DFT results

Ca3S4SiY2 (space group C2/m); r2SCAN; ρ: 3.21 g/cm3; decomposition energy (negative if stable): 122 meV atom⁻¹; cohesion energy: 5.11 eV per atom